DFT results

| Crystal | System | Method | Remark | Result |
|---|---|---|---|---|
| Al₂O₃ (amorphous, 7.2 surface OH per nm²) | surface O atom (bonded to H and 2 Al; donating an H bond to O; 2.6 Å below the adsorbate-free surface's top heavy atom) beside intact adsorbed HfI4, at a coverage of 0.90/nm² | r²SCAN ΔSCF on r²SCAN+rVV10 geometries | its lab check passed, but had no case like this; one small patch, and a learned potential made the glass; the surface is metastable, as it has a lower form; a bond of the surface opens | E_B(O 1s) (adsorbate-free surface E_vac = 0, calibrated to one experimental line) 537.69 eV; binding energy offset of the oxygen 1s photoemission peak from the substrate's own peak 1.66 eV; O 1s initial-state shift vs. the substrate line 1.19 eV; screening component of the substrate-referenced oxygen 1s binding-energy shift 0.47 eV |
| low-cristobalite SiO₂ (101) facet terminated by single silanols at 4.9/nm² | surface O atom (bonded to Si, and to Hf of the adsorbate; 0.3 Å below the adsorbate-free surface's top heavy atom) beside the adsorbed product of the step O-Hf(C5H5)2Cl* + H2O → O-Hf(C5H5)2(OH)* + HCl (earlier: HfCp2Cl2 binds at O-H and loses Cl as HCl), at a coverage of 0.61/nm² | PBEsol ΔSCF on r²SCAN+rVV10 geometries | its lab check passed, but had no case like this; the product may have lower forms | E_B(O 1s) (adsorbate-free surface E_vac = 0, calibrated to one experimental line) 536.51 eV; binding energy offset of the oxygen 1s photoemission peak from the substrate's own peak -1.44 eV |
| hydroxylated (1̄11) surface of monoclinic HfO₂ with 2.3 terminal and 2.3 bridging OH groups per nm² | surface O atom (bonded to 3 Hf, and to Si of the adsorbate; 1.0 Å below the adsorbate-free surface's top heavy atom) beside intact adsorbed Si2Cl6, at a coverage of 0.76/nm² | PBEsol ΔSCF on r²SCAN+rVV10 geometries | its lab check passed, but had no case like this; partly dissociated, with a bond stretched by over 18%; at best metastable, as a reacted form is lower | E_B(O 1s) (adsorbate-free surface E_vac = 0, calibrated to one experimental line) 536.09 eV; binding energy offset of the oxygen 1s photoemission peak from the substrate's own peak 0.75 eV |